ZnSiAsP (space group I212121); DD-RSH-CAM with spin-orbit coupling; calculated lowest direct band-to-band transition energy minus band gap in DD-RSH-CAM 0.03 eV
Hf2ZrC3 (space group P-3m1); linear response in r2SCAN; λ 0.18
Zr5CuBi3 (space group P63/mcm); r²SCAN; density 9.66 g/cm³; energy relative to the most stable decomposition products -67 meV atom⁻¹; cohesive energy E_c 4.83 eV atom⁻¹; DOS at the Fermi level 0.50 per eV per atom
SnH6S2Cl6 (space group P213), (201) surface; r2SCAN+rVV10 (remark: perhaps lowered by a distortion); surface energy 0.20 J/m^2
alpha-thorium; r²SCAN; shear modulus G 41 GPa; Young modulus 99 GPa; vs measured: shear modulus = 26.89 GPa (cubic, 298 K), Young's modulus = 72.4 GPa (fcc, 298 K)
AgZn2InS4 (space group I-42m); a thermal average over PBEsol's bands (fitted to HSE06's); electron conductivity effective mass (HSE06) 0.197 m0
calcium pyrovanadate (Ca2V2O7) (space group P-1); r2SCAN+rVV10; density 3.45 g/cm³; energy relative to the most stable decomposition products -43 meV atom⁻¹; cohesive energy E_c 6.17 eV atom⁻¹
Hf3PtN (space group Cmcm); r²SCAN; volume per atom 16.5 Å^3/atom
Lu2ZrO5 (space group C2/c); r²SCAN; density 7.84 g/cm³; energy relative to the most stable decomposition products 68 meV atom⁻¹; cohesive energy E_c 7.29 eV atom⁻¹
LaSeBr (space group P21/c), temperature: 300; Boltzmann equation in PET-OMat, on a structure that the potential relaxed and DFT didn't; average κ_L at 300 K (MLIP, BTE) 1.00 W m⁻¹ K⁻¹; κ_ph at 300 K along the most thermally conductive direction, from the BTE using a machine learning potential (MLP) 1.34 W m⁻¹ K⁻¹; smallest principal value of the MLIP-based BTE lattice thermal conductivity tensor at 300 K 0.69 W m⁻¹ K⁻¹; κ_L,max/κ_L,min at 300 K (MLIP, BTE) 1.94; directionally averaged lattice thermal conductivity κ_L of the isotopically pure crystal at 300 K from the phonon BTE with an ML potential 1.01 W m⁻¹ K⁻¹; MLIP-BTE average phonon linewidth normalized by frequency at 300 K 3.30 %
tristrontium aluminate (Sr3Al2O6) (space group R-3); HSE06, of the electrons alone, at long wavelengths; birefringence 0.014; refractive index 1.705; vs measured: Sr3Al2O6 (phase not stated): refractive index = 1.728 (at 589 nm)
ZrTi3N (space group Cmcm); r²SCAN; formation energy per atom -0.78 eV atom⁻¹